## Pt6ZnSb (Fm-3m)
hybrid DFT (HSE06) results
density of states within about 0.2 eV of the Fermi level: 0.473 states/eV per atom